Within PBE0-D3(BJ), gaseous Fe(triaz)2 (triaz: 1,3-diisopropyltriazenido) is found to have a relative energy of the triplet spin state with respect to the quintet of 36.8 kJ/mol.
Within r2SCAN-D4//PBE0-D3(BJ), gaseous Fe(dmp)2 (dmp: 3-dimethylaminopropyl) (remark: a ground state's spin is unsure) is found to have a relative energy of the triplet spin state with respect to the quintet of -0.4 kJ/mol.
gaseous Co(dmamp)3 (dmamp: 1-dimethylamino-2-methyl-2-propoxo) was studied in ωB97M(2)//PBE0-D3(BJ) (remark: a ground state's spin is unsure), where its relative energy of the triplet spin state with respect to the quintet equals -26.0 kJ/mol and its energy of the broken-symmetry singlet relative to the quintet equals 17.1 kJ/mol.